Simulation summary

alpha-niobium dioxide by r2SCAN → theoretical band gap 0.71 eV; vs experiment: band gap 0.88 eV
K5PtAgO2 in P4/mmm by sX-LDA → theoretical band gap 0.72 eV
Li3SeH in Pm-3m by DD-RSH-CAM → theoretical band gap 5.06 eV
Pt4Rh5 in I4/mmm by TM → theoretical band gap 0.00 eV
Zr2TiS5Se in Cm, biaxially strained by -1.5% in the (001) plane by rev-vdW-DF2 → theoretical band gap 0.20 eV
AlIn2YP4 in I4/mmm by HSE06 → theoretical band gap 0.00 eV
SnBa2Te3 in P-3m1 by HSE06 → theoretical band gap 1.92 eV
Sb4Se3 in R-3m by TASK → theoretical band gap 0.00 eV
ordered Ba0.5Sr0.5ZrO3 in Pmma, ordered Pmma structure with 33% unlike-atom pairs by HSE06@PBE → theoretical band gap 5.29 eV
AlAg3F8 in C222, [100] axis strained uniaxially by +2% by AM05 → theoretical band gap 0.00 eV
SnCdAg2S4 in Ama2, using the Ag2ZnSnS4 cell parameters by PBE0 → theoretical band gap 1.87 eV
ordered Mg2Zn0.5Hg0.5As2 in P3m1 by HSEsol → theoretical band gap 0.57 eV
Ta3WB3 in R3m by MS1 → theoretical band gap 0.00 eV
Mn4VTi in P-3m1 by HSE03 → theoretical band gap 0.00 eV
Cu8V in I4/mmm, [001] axis strained uniaxially by +4.5% by HSE06 (remark: not the ground state) → theoretical band gap 0.00 eV
Zr4Te3SeH4I4 in R3m by PBE0 → theoretical band gap 2.58 eV
In3PtPd2Ti3 in P-62m, [0001] axis strained uniaxially by +2.4% by r2SCAN → theoretical band gap 0.00 eV
Sr2ZnSb2 in Cmc21 by v2-sregTM → theoretical band gap 0.52 eV
PbGaKS4 in I-4 by PBEsol+D3(BJ) → theoretical band gap 1.64 eV
SnZn6S3Se4 in Cm by HSE06 → theoretical band gap 2.74 eV
rock-salt InSb in Fm-3m, at 1 GPa by rSCAN → theoretical band gap 0.00 eV; vs experiment: InSb (zincblende, F-43m) at ambient pressure: band gap 0.18 eV (298 K)
IrSnSSe3 in Pm by HSE06 → theoretical band gap 0.00 eV
CCl3F in Pnma, at 6 GPa by B1WC → theoretical band gap 6.43 eV
Sr2OsRhO6 in R-3 by TPSS → theoretical band gap 0.00 eV